Q: What does r2SCAN meta-GGA give for tetragonal VRh₄Pt₃ (space group I4/mmm, tetragonal)?
A: The interband contribution to ε2 at 0.5 eV is 192, the interband contribution to ε2 at 0.75 eV is 138, the interband contribution to ε2 at 1 eV is 94, the interband contribution to ε2 at 1.25 eV is 80, the interband contribution to ε2 at 1.5 eV is 64 and the interband contribution to ε2 at 2 eV is 36.

Q: What does r2SCAN meta-GGA give for monoclinic Ca₂Au₂Al (space group C2/m, monoclinic)?
A: The Bader volume averaged over Ca sites is 14.9 Å3, the Bader volume averaged over Au sites is 37.6 Å3 and the Bader volume averaged over Al sites is 12.1 Å3.